cubic molybdenum (Mo) (Im-3m), interstitial-interstitial B–H complex, 108-site supercell, 1.91 Å apart, sharing 3 host neighbours, B beside 6 Mo, H beside 4 Mo / RPBE on rescaled r²SCAN geometries (remark: not checked against measurements) / binding energy E_b (positive values indicate an attractive interaction) -0.145 eV